DFT results

N dangling bond back-bonded to two Si with H added, near the interface of Si3N4 with the polar faces of Al0.25Ga0.75N, 3.4 Å deep in a-Si3N4 on N-face Al0.25Ga0.75N (000-1), interface 2; r2SCAN (remark: one site in one model; shallow levels aren't counted; a lower structure may be missing; a form with H as a separate proton is probably lower); sole stable charge state within the Al0.25Ga0.75N band gap 0.00 e
O vacancy with added NH near the interface of Al2O3 on Al0.25Ga0.75N(0001), 0.8 Å deep in a-Al2O3 on Ga-face Al0.25Ga0.75N (0001), interface 1; TASK (remark: one site in one model; shallow levels aren't counted); sole stable charge state within the Al0.25Ga0.75N band gap 0.00 e